Simulation summary

Rb2MnCl4Br2 (I4/mmm), on the lattice of K2MnCl4Br2; HSE06 (remark: without LO-TO splitting); maximum zone-center phonon frequency (no LO-TO splitting): 358 cm⁻¹
Ir3Cu (R-3m, rhombohedral); MACE-MPA-0 (machine-learned potential) (remark: without LO-TO splitting); maximum zone-center phonon frequency (no LO-TO splitting): 216 cm⁻¹
BaHfSb2 (R-3m, rhombohedral), on the lattice of BaHfAs2; PBEsol (remark: without LO-TO splitting); maximum zone-center phonon frequency (no LO-TO splitting): 195 cm⁻¹
FeCu4S4 (I-42m, tetragonal), at 3 GPa; PBEsol (remark: without LO-TO splitting); maximum zone-center phonon frequency (no LO-TO splitting): 396 cm⁻¹
PtAg3 (Pm-3m, cubic), at 4 GPa; r2SCAN (remark: without LO-TO splitting); maximum zone-center phonon frequency (no LO-TO splitting): 189 cm⁻¹
Cs2P2SO5 (Imm2, orthorhombic), +2% biaxial strain in the (001) plane; PBEsol (remark: without LO-TO splitting); maximum zone-center phonon frequency (no LO-TO splitting): 1220 cm⁻¹
4H-Ag (P63/mmc), +1.2% uniaxial strain along [11-20]; GFN1-xTB (tight binding) (remark: without LO-TO splitting); maximum zone-center phonon frequency (no LO-TO splitting): 166 cm⁻¹
RhPtAl2 (Cmmm, orthorhombic); MACE-MPA-0 (machine-learned potential) (remark: without LO-TO splitting); maximum zone-center phonon frequency (no LO-TO splitting): 296 cm⁻¹
CsRbTeSe (P3m1, trigonal); PBEsol (remark: without LO-TO splitting); maximum zone-center phonon frequency (no LO-TO splitting): 211 cm⁻¹
V2Ag (Fmmm, orthorhombic); HSE12s (remark: without LO-TO splitting); maximum zone-center phonon frequency (no LO-TO splitting): 321 cm⁻¹
1T-Li2NiO2; HSE06 (remark: without LO-TO splitting); maximum zone-center phonon frequency (no LO-TO splitting): 600 cm⁻¹
La2Co2AlSi (P4mm, tetragonal); r2SCAN (remark: without LO-TO splitting); maximum zone-center phonon frequency (no LO-TO splitting): 358 cm⁻¹